Calculations on KSrB5O9 (P21/c) with DFT (r2SCAN) yield an electron effective mass me* along the b direction of 0.52 m0, a conduction-band effective mass at 3° from [101] of 0.67 m0 and an electron effective mass along a direction 26° from [100] of 0.74 m0. With r²SCAN+rVV10, we obtain for Cs2MnVSe4 (Fddd) an electron m* (∥ a) of 0.99 m0 and a conduction-band effective mass along c of 25 m0.